tantalum disulfide (TaS2), 2D sheet, 180°-twisted bilayer, S-on-S stacking by optB88-vdW -> density of states within about 0.2 eV of the Fermi level 0.801 states/eV per atom, binding energy of the two layers 0.352 J/m²